Computed values

DD-r2SCANH run on LiScS2 (R-3m) finished: excess of the smallest direct bandgap over the fundamental bandgap at the DD-r2SCANH level = 1.06 eV
DD-r2SCANH with spin-orbit coupling run on LiLuO2 (I41/amd) finished: excess of the smallest direct bandgap over the fundamental bandgap at the DD-r2SCANH level = 0.00 eV